DFT results

rhombohedral B2CV6 in R-3
functional: SCAN
calculated band gap: 0.00 eV

ScSbTe in Pnma
functional: HSE06
calculated band gap: 0.33 eV

Ba-Ir-In compound BaIr4In6, film with its surfaces parallel to the (001) planes, ca. 10 Å thick, in the ordered crystal's own setting
functional: HSE06
calculated band gap: 0.00 eV

Cd2Hg2ZnTe5 in I-4m2, (100) surface, 9.1 Å film
functional: r²SCAN+D3(BJ)-ATM
calculated band gap: 1.22 eV